First-principles data

A surface Hf atom (bonded to 6 O, and to F of the adsorbate; 0.8 Å below the adsorbate-free surface's top heavy atom) beside reacted ClF3 (split into ClF (on O) and 2 × F (on Hf)) on bare monoclinic HfO2(-111) (coverage 0.76 per nm²) was studied in r2SCAN+rVV10 (remark: other products may be lower), where its Hf-O bond length (min) equals 1.98 Å, its longest Hf–O bond length equals 2.29 Å and its hafnium–fluorine bond distance to the adsorbate equals 2.38 Å.